4H-SiC [P63mc], Fe on Si's site, 4H polytype, charge +1, spin 3/2, on the hexagonal site of Si, about C3v symmetry, nucleus: C with 4 Si at 1.88 to 1.90 Å, 4.77 Å from the atom with the most spin, mean of 3 alike
functional: HSE06
remark: the ground state is unsure
isotropic ¹³C hyperfine coupling constant: 1.76 MHz
dipolar ¹³C hyperfine coupling constant T (A∥ = a_iso + 2T): -0.21 MHz
Voronoi atomic spin population ρ: -0.004 electrons
local p-channel spin population (PAW-sphere projection): -0.004 electrons